DFT results

Li3SrCrN3 (R-3) by DFT (r2SCAN) => electron band mass 5.80 mₑ
LiAg2CuCl4 (Pmn21) by DFT (r2SCAN) => electron band mass 0.39 mₑ